DFT results

DFT-r2SCAN run on Tm3PbC (space group Pm-3m) finished: max. phonon frequency = 530 cm⁻¹, ⟨ω_ph⟩ = 171 cm⁻¹, first-moment Debye temperature = 328 K, largest phonon DOS gap = 220 cm⁻¹, ZPE = 31.8 meV/atom, isochoric specific heat capacity (298 K) = 0.158 J/(g K)